rev-vdW-DF2 gives the O_Rh defect 3.7 Å below the Rh(100) surface (O displaced from the lattice site after relaxation) a height of O above the clean surface's top atoms of -3.18 Å, a displacement of O from the lattice site of 0.98 Å, a distance from O to the nearest Rh of 2.00 Å, a Bader charge of O of -0.75 e and a largest displacement of a host atom of 0.06 Å. rev-vdW-DF2 predicts that O in place of one Si atom 3.1 Å below the Si-terminated C54-TiSi2(111) surface (axes a < b < c, O relaxes off the site) (remark: the clean surface is partly reconstructed) has a height of O above the clean surface's top atoms of -1.80 Å, a displacement of O from the lattice site of 1.35 Å, a distance from O to the nearest Si of 1.83 Å, a distance from O to the nearest Ti of 1.93 Å, a Bader charge of O of -1.41 e and a largest displacement of a host atom of 0.50 Å. rev-vdW-DF2 predicts that atomic oxygen incorporated interstitially just below the Al-terminated (100) facet of RuAl (1.4 oxygen atoms per nm², in the most stable of the sites lying up to 2.15 Å under the surface) has a height of O above the clean surface's top atoms of -1.31 Å, a distance from O to the nearest Al of 1.82 Å, a distance from O to the nearest Ru of 2.13 Å and a Bader charge of O of -1.38 e. rev-vdW-DF2 predicts that the Si-terminated CoSi2(111) slab with O substituted at one Si site 6.1 Å below the surface (O displaced from the lattice site after relaxation) (remark: in this small cell a structure with slid planes lies lower) has a height of O above the clean surface's top atoms of -5.42 Å, a displacement of O from the lattice site of 1.06 Å, a distance from O to the nearest Si of 1.68 Å, a distance from O to the nearest Co of 1.97 Å, a Bader charge of O of -1.33 e and a largest displacement of a host atom of 0.19 Å. rev-vdW-DF2 gives interstitial O in the subsurface of Al-terminated θ-CuAl2(001) (weakest-bound of 4 O_ads per cell (5.5 nm⁻²) taken to its lowest-energy O_sub site ≤ 2.15 Å deep, the rest remaining O_ads) a height of O above the clean surface's top atoms of -1.39 Å, a distance from O to the nearest Al of 1.82 Å, a distance from O to the nearest other O of the layer of 2.55 Å and a Bader charge of O of -1.79 e. rev-vdW-DF2 predicts that subsurface interstitial O under the Si-terminated MnP-type RhSi(011) surface (axes b < a < c, 1.3 O atoms/nm², most stable site up to 2.15 Å deep) has a height of O above the clean surface's top atoms of -2.11 Å, a distance from O to the nearest Si of 1.71 Å, a distance from O to the nearest Rh of 2.04 Å and a Bader charge of O of -1.51 e. rev-vdW-DF2 gives a single O-for-Ni substitution 1.6 Å under the mixed Ni–Si termination of NiSi(010) (lattice parameters b < a < c, O moves off the lattice site on relaxation) a height of O above the clean surface's top atoms of 0.38 Å, a displacement of O from the lattice site of 2.03 Å, a distance from O to the nearest Si of 1.74 Å, a distance from O to the nearest Ni of 2.15 Å, a Bader charge of O of -1.54 e and a largest displacement of a host atom of 0.29 Å.